We ran DFT-r2SCAN on Pd₈As (I4/mmm, tetragonal) and found that its mean Bader charge (Pd) is -0.03 e and its mean Bader charge (As) is 0.22 e.